Task: estimate the HSE06 hybrid DFT result for GdCoGe3 [I4mm].
Answer: mean atomic volume 17.5 A^3/atom

Task: estimate the HSE06+BSE result for KBiHf2O6 [R3].
Answer: 50th-percentile optical transition energy 7.156 eV

Q: What does PBEsol+DMFT give for TiIn2AlO6 [R3] (-2% biaxial strain in the (0001) plane)?
A: The largest long-lived d-shell local moment in the paramagnetic state is 0.963 Bohr magnetons and the max. instantaneous d moment is 1.335 Bohr magnetons.

Task: estimate the r²SCAN+rVV10 result for Na6CrFeSi2C2O14 [Pm] (+1.5% shear strain between [010] and [100]) (remark: not the ground state).
Answer: magnetic moment per atom 0.31 μ_B/atom

Task: estimate the r²SCAN+D4 result for C18H4Cl4As4S4 [P-1] (-3% uniaxial strain along [001]).
Answer: strain energy 1.238 meV atom⁻¹ and longitudinal stress in uniaxial tension (+) or compression (−) -0.770 GPa

Task: estimate the DFT (PBEsol) result for MgPbP2 [I-42d] (+0.8% uniaxial strain along [001]).
Answer: mean atomic volume 26.3 A^3/atom

Task: estimate the vdW-DF result for ZrVS3Se [Pm] (+0.75% uniaxial strain along [010]).
Answer: electronic density of states near the Fermi level (within about 0.2 eV) 0.545 states/eV per atom, spin polarisation in the vicinity of the Fermi level 89.86 % and maximum local spin moment 1.177 Bohr magnetons

Q: What does HSE06 hybrid DFT give for SnB2VO6 [R-3] (-0.8% uniaxial strain along [0001])?
A: The mean atomic volume is 10.9 A^3/atom.

Q: What does DFT (PBEsol) give for Ba6HfSn3O14 [Amm2]?
A: The formation energy is -2.68 eV per atom.

Task: estimate the r²SCAN+D4 result for C4H8N2O2Se [P-1] (remark: doubtful).
Answer: effective mass of electrons 3.82 m0

Q: What does r²SCAN+rVV10 give for ordered TiRhAs0.75P0.25 [Pm]?
A: The electronic density of states near the Fermi level (within about 0.4 eV) is 0.383 states/eV per atom.

Task: estimate the DFT-LDA result for Zr2Sn [P63/mmc] (remark: doubtful: it includes the strain energy of another functional's geometry).
Answer: formation energy -0.55 eV per atom

Task: estimate the r2SCAN meta-GGA result for Mo4Ru6CoNi [Cm] (+1.5% uniaxial strain along [001]).
Answer: mean atomic volume 13.8 A^3/atom

Task: estimate the DFT (PBEsol) result for ordered Zn0.75Hg0.25S0.25Se0.75 [Pm].
Answer: 193 nm extinction coefficient 2.095

Q: What does DFT (PBEsol) give for ZrRh6Au2 [Immm]?
A: The formation energy is -0.20 eV per atom.

Q: What does vdW-DF-cx give for Na2PdI6 [R-3]?
A: The directionally averaged hole effective mass (harmonic mean) is 0.521 m0.